## NbW2 [I4/mmm], +1.6% biaxial strain in the (001) plane
PET-MAD-S 1.6 (machine-learned potential) results
atomic volume: 16.9 Å³ per atom

## Ga<sub>3</sub>AlB<sub>2</sub>N<sub>6</sub> [Cm, no. 8], at p = 5 GPa
LDA results
atomic volume: 8.9 Å³ per atom